First-principles data

monoclinic K2AsS3 (space group C2/m) by an optimally tuned hybrid (PBE-based, with a spin-orbit correction) → calculated Eg^dir − Eg (optimally tuned hybrid) 0.08 eV
orthorhombic Hf3Sn(001) (space group Cmcm) by r2SCAN → surface energy 1.57 J/m²
cubic NbRh7 (space group Fm-3m) by linear response in r2SCAN → electron-phonon coupling constant λ 0.38
orthorhombic ScSbTe3 (space group Pnma) by r2SCAN+rVV10 (remark: without LO-TO splitting) → top zone-centre optical mode 253 cm^-1